According to SevenNet-l3i5 (machine-learned potential), BaScHg2Al2 in P-3m1 has a C44 of 13.42 GPa, a Voigt-Reuss-Hill Poisson ratio ν<sub>VRH</sub> of 0.343, a longitudinal acoustic velocity (polycrystalline average) of 3.294 km s⁻¹, an isotropic aggregate V<sub>S</sub> of 1.609 km s⁻¹ and a Debye temperature from elastic constants of 181.8 K. At the rigid-ion Morse (force field) level, SrSi<sub>4</sub>O<sub>9</sub> in P-6c2 shows a C44 of 4.63 GPa, a Γ-point frequency of the computational cell's topmost phonon branch of 1052 1/cm, a Voigt-Reuss-Hill Poisson ratio ν<sub>VRH</sub> of 0.396, a longitudinal acoustic velocity (polycrystalline average) of 6.961 km s⁻¹, an isotropic aggregate V<sub>S</sub> of 2.888 km s⁻¹ and a Debye temperature from elastic constants of 417.5 K. According to SevenNet-0 (machine-learned potential), Y<sub>4</sub>PdZn in P4/mmm has a C44 of 13.07 GPa, a Voigt-Reuss-Hill Poisson ratio ν<sub>VRH</sub> of 0.382, a longitudinal acoustic velocity (polycrystalline average) of 3.634 km s⁻¹, an isotropic aggregate V<sub>S</sub> of 1.587 km s⁻¹ and a Debye temperature from elastic constants of 179.9 K. At the PBEsol level, GaAlNP in R3m shows a C44 of 51.07 GPa, a Voigt-Reuss-Hill Poisson ratio ν<sub>VRH</sub> of 0.299, a Vickers hardness (empirical model) of 7.677 GPa, a longitudinal acoustic velocity (polycrystalline average) of 6.820 km s⁻¹, an isotropic aggregate V<sub>S</sub> of 3.654 km s⁻¹ and a Debye temperature from elastic constants of 487.8 K. At the PET-OMAD-S (machine-learned potential) level, Al<sub>2</sub>SnTe in I-42d shows a C44 of 27.49 GPa, a Voigt-Reuss-Hill Poisson ratio ν<sub>VRH</sub> of 0.291, a longitudinal acoustic velocity (polycrystalline average) of 4.150 km s⁻¹, an isotropic aggregate V<sub>S</sub> of 2.252 km s⁻¹ and a Debye temperature from elastic constants of 241.0 K. At the PET-OMAD-S (machine-learned potential) level, InMg5 in P4/mmm shows a C44 of 18.53 GPa, a Voigt-Reuss-Hill Poisson ratio ν<sub>VRH</sub> of 0.311, a longitudinal acoustic velocity (polycrystalline average) of 4.668 km s⁻¹, an isotropic aggregate V<sub>S</sub> of 2.446 km s⁻¹ and a Debye temperature from elastic constants of 288.3 K. According to SevenNet-0 (machine-learned potential), PdAlO<sub>2</sub> in R-3m has a C44 of 44.08 GPa, a Voigt-Reuss-Hill Poisson ratio ν<sub>VRH</sub> of 0.328, a longitudinal acoustic velocity (polycrystalline average) of 6.931 km s⁻¹, an isotropic aggregate V<sub>S</sub> of 3.508 km s⁻¹ and a Debye temperature from elastic constants of 529.8 K. At the PET-MAD-S 1.6 (machine-learned potential) level, KLiHgS<sub>2</sub> in I-4m2 shows a C44 of 3.02 GPa and a Voigt-Reuss-Hill Poisson ratio ν<sub>VRH</sub> of 0.341. At the PET-OMat-S (machine-learned potential) level, AlNb<sub>2</sub>GaSb<sub>2</sub> in P-4m2 shows a C44 of 74.80 GPa, a Voigt-Reuss-Hill Poisson ratio ν<sub>VRH</sub> of 0.303, a longitudinal acoustic velocity (polycrystalline average) of 4.995 km s⁻¹, an isotropic aggregate V<sub>S</sub> of 2.656 km s⁻¹ and a Debye temperature from elastic constants of 327.0 K. According to PBEsol, NaGeSb in P3m1 has a C44 of 12.18 GPa, a Voigt-Reuss-Hill Poisson ratio ν<sub>VRH</sub> of 0.251, a longitudinal acoustic velocity (polycrystalline average) of 3.496 km s⁻¹, an isotropic aggregate V<sub>S</sub> of 2.016 km s⁻¹ and a Debye temperature from elastic constants of 221.0 K. At the PBEsol level, BaSrInRh<sub>3</sub>O<sub>8</sub> in R3m shows a C44 of 10.29 GPa, a Γ-point frequency of the computational cell's topmost phonon branch of 569.0 1/cm and a Voigt-Reuss-Hill Poisson ratio ν<sub>VRH</sub> of 0.389. At the PET-OMat-S (machine-learned potential) level, BaCaSi<sub>4</sub> in P-3m1 shows a C44 of 45.03 GPa, a Voigt-Reuss-Hill Poisson ratio ν<sub>VRH</sub> of 0.238, a longitudinal acoustic velocity (polycrystalline average) of 5.350 km s⁻¹, an isotropic aggregate V<sub>S</sub> of 3.138 km s⁻¹ and a Debye temperature from elastic constants of 361.7 K. According to PET-MAD-S 1.6 (machine-learned potential), AgAu<sub>5</sub>Cd<sub>2</sub> in I4/mmm has a C44 of 27.07 GPa, a Voigt-Reuss-Hill Poisson ratio ν<sub>VRH</sub> of 0.414, a longitudinal acoustic velocity (polycrystalline average) of 2.939 km s⁻¹, an isotropic aggregate V<sub>S</sub> of 1.124 km s⁻¹ and a Debye temperature from elastic constants of 144.4 K. At the PET-OMAD-S (machine-learned potential) level, Sn<sub>4</sub>Ge<sub>3</sub>Pb<sub>3</sub> in R3m shows a C44 of 13.54 GPa, a Γ-point frequency of the computational cell's topmost phonon branch of 205.7 1/cm, a Voigt-Reuss-Hill Poisson ratio ν<sub>VRH</sub> of 0.326, a longitudinal acoustic velocity (polycrystalline average) of 3.034 km s⁻¹, an isotropic aggregate V<sub>S</sub> of 1.542 km s⁻¹ and a Debye temperature from elastic constants of 160.6 K. According to PET-OMat-S (machine-learned potential), NbPt in P4/mmm has a C44 of 138.2 GPa, a Voigt-Reuss-Hill Poisson ratio ν<sub>VRH</sub> of 0.280, a longitudinal acoustic velocity (polycrystalline average) of 5.093 km s⁻¹, an isotropic aggregate V<sub>S</sub> of 2.814 km s⁻¹ and a Debye temperature from elastic constants of 366.7 K. According to r²SCAN, HfNiCuIn in F-43m has a C44 of 87.24 GPa, a Voigt-Reuss-Hill Poisson ratio ν<sub>VRH</sub> of 0.322, a longitudinal acoustic velocity (polycrystalline average) of 4.560 km s⁻¹, an isotropic aggregate V<sub>S</sub> of 2.336 km s⁻¹ and a Debye temperature from elastic constants of 312.6 K. At the PBEsol level, In6N2P3As in P3m1 shows a C44 of 27.39 GPa, a Voigt-Reuss-Hill Poisson ratio ν<sub>VRH</sub> of 0.322, a Vickers hardness (empirical model) of 4.526 GPa, a longitudinal acoustic velocity (polycrystalline average) of 4.558 km s⁻¹, an isotropic aggregate V<sub>S</sub> of 2.334 km s⁻¹ and a Debye temperature from elastic constants of 276.8 K. At the PET-MAD-S 1.6+D3(BJ) (machine-learned potential) level, Cs<sub>2</sub>BaH<sub>4</sub> in I4/mmm shows a C44 of 6.99 GPa, a Voigt-Reuss-Hill Poisson ratio ν<sub>VRH</sub> of 0.231, a longitudinal acoustic velocity (polycrystalline average) of 2.741 km s⁻¹, an isotropic aggregate V<sub>S</sub> of 1.621 km s⁻¹ and a Debye temperature from elastic constants of 172.3 K. At the PET-MAD-S 1.6 (machine-learned potential) level, Ta<sub>2</sub>CAs in R3m shows a C44 of 144.7 GPa, a Voigt-Reuss-Hill Poisson ratio ν<sub>VRH</sub> of 0.257, a longitudinal acoustic velocity (polycrystalline average) of 5.092 km s⁻¹, an isotropic aggregate V<sub>S</sub> of 2.910 km s⁻¹ and a Debye temperature from elastic constants of 398.1 K. At the PET-OMAD-S (machine-learned potential) level, ZrTa<sub>2</sub>Si<sub>2</sub> in P4/mbm shows a C44 of 118.0 GPa, a Voigt-Reuss-Hill Poisson ratio ν<sub>VRH</sub> of 0.233, a longitudinal acoustic velocity (polycrystalline average) of 5.556 km s⁻¹, an isotropic aggregate V<sub>S</sub> of 3.278 km s⁻¹ and a Debye temperature from elastic constants of 426.7 K. At the PET-OMat-S (machine-learned potential) level, rhombohedral Sr2AuN in R-3m shows a C44 of 23.76 GPa, a Voigt-Reuss-Hill Poisson ratio ν<sub>VRH</sub> of 0.280, a longitudinal acoustic velocity (polycrystalline average) of 3.283 km s⁻¹, an isotropic aggregate V<sub>S</sub> of 1.815 km s⁻¹ and a Debye temperature from elastic constants of 206.3 K. At the PET-OMAD-S (machine-learned potential) level, Hg<sub>4</sub>SeTe<sub>3</sub> in I-42m shows a C44 of 18.65 GPa, a Voigt-Reuss-Hill Poisson ratio ν<sub>VRH</sub> of 0.372, a longitudinal acoustic velocity (polycrystalline average) of 2.714 km s⁻¹, an isotropic aggregate V<sub>S</sub> of 1.227 km s⁻¹ and a Debye temperature from elastic constants of 128.2 K. At the MACE-MPA-0 (machine-learned potential) level, Cd<sub>2</sub>ScBiO<sub>6</sub> in R3 shows a C44 of 57.16 GPa, a Voigt-Reuss-Hill Poisson ratio ν<sub>VRH</sub> of 0.325, a longitudinal acoustic velocity (polycrystalline average) of 5.493 km s⁻¹, an isotropic aggregate V<sub>S</sub> of 2.800 km s⁻¹ and a Debye temperature from elastic constants of 392.4 K. According to PET-OMat-S+D3(BJ) (machine-learned potential), SnGe<sub>2</sub>Si<sub>3</sub>N<sub>8</sub> in R-3m has a C44 of 172.0 GPa, a Voigt-Reuss-Hill Poisson ratio ν<sub>VRH</sub> of 0.189, a Vickers hardness (empirical model) of 28.01 GPa, a longitudinal acoustic velocity (polycrystalline average) of 9.238 km s⁻¹, an isotropic aggregate V<sub>S</sub> of 5.721 km s⁻¹ and a Debye temperature from elastic constants of 882.7 K. At the SevenNet-l3i5+D3(BJ) (machine-learned potential) level, LiSrBi in P63/mmc shows a C44 of 19.91 GPa, a Voigt-Reuss-Hill Poisson ratio ν<sub>VRH</sub> of 0.279, a longitudinal acoustic velocity (polycrystalline average) of 3.235 km s⁻¹, an isotropic aggregate V<sub>S</sub> of 1.792 km s⁻¹ and a Debye temperature from elastic constants of 194.2 K. At the PET-MAD-S 1.6 (machine-learned potential) level, TiTaAlN in P-6m2 shows a C44 of 131.1 GPa, a Voigt-Reuss-Hill Poisson ratio ν<sub>VRH</sub> of 0.206, a longitudinal acoustic velocity (polycrystalline average) of 6.102 km s⁻¹, an isotropic aggregate V<sub>S</sub> of 3.712 km s⁻¹ and a Debye temperature from elastic constants of 513.4 K. According to PET-OMAD-S (machine-learned potential), ZrOSe in P4/nmm has a C44 of 90.01 GPa, a Voigt-Reuss-Hill Poisson ratio ν<sub>VRH</sub> of 0.289, a longitudinal acoustic velocity (polycrystalline average) of 6.024 km s⁻¹, an isotropic aggregate V<sub>S</sub> of 3.283 km s⁻¹ and a Debye temperature from elastic constants of 445.9 K. At the PET-OMat-S (machine-learned potential) level, VZrCN in R3m shows a C44 of 145.7 GPa, a Voigt-Reuss-Hill Poisson ratio ν<sub>VRH</sub> of 0.263, a longitudinal acoustic velocity (polycrystalline average) of 8.229 km s⁻¹, an isotropic aggregate V<sub>S</sub> of 4.668 km s⁻¹ and a Debye temperature from elastic constants of 700.2 K. According to MACE-MPA-0 (machine-learned potential), AgCd<sub>2</sub>GaO<sub>4</sub> in I-42m has a C44 of 29.11 GPa, a Voigt-Reuss-Hill Poisson ratio ν<sub>VRH</sub> of 0.392, a longitudinal acoustic velocity (polycrystalline average) of 4.271 km s⁻¹, an isotropic aggregate V<sub>S</sub> of 1.798 km s⁻¹ and a Debye temperature from elastic constants of 242.4 K. At the PET-OMat-S (machine-learned potential) level, TaNb<sub>2</sub>C<sub>2</sub> in P4/mbm shows a C44 of 100.5 GPa, a Γ-point frequency of the computational cell's topmost phonon branch of 535.3 1/cm, a mixing energy relative to Nb<sub>3</sub>C<sub>2</sub> and Ta<sub>3</sub>C<sub>2</sub> in the P4/mbm structure of -12.73 meV per atom, a Voigt-Reuss-Hill Poisson ratio ν<sub>VRH</sub> of 0.303, a longitudinal acoustic velocity (polycrystalline average) of 6.191 km s⁻¹ and an isotropic aggregate V<sub>S</sub> of 3.291 km s⁻¹. According to PET-OMat-S (machine-learned potential), Be<sub>2</sub>MgCdSe<sub>4</sub> in I-4 has a C44 of 38.22 GPa, a Voigt-Reuss-Hill Poisson ratio ν<sub>VRH</sub> of 0.285, a longitudinal acoustic velocity (polycrystalline average) of 4.662 km s⁻¹, an isotropic aggregate V<sub>S</sub> of 2.558 km s⁻¹ and a Debye temperature from elastic constants of 302.2 K. According to MACE-MPA-0 (machine-learned potential), In<sub>2</sub>Al<sub>4</sub>P<sub>3</sub>Bi<sub>3</sub> in P3m1 (remark: doubtful: it relaxed to a cell whose proportions differ from the given one's by over 8%) has a C44 of 11.65 GPa, a Voigt-Reuss-Hill Poisson ratio ν<sub>VRH</sub> of 0.383, a longitudinal acoustic velocity (polycrystalline average) of 3.714 km s⁻¹, an isotropic aggregate V<sub>S</sub> of 1.617 km s⁻¹ and a Debye temperature from elastic constants of 179.0 K.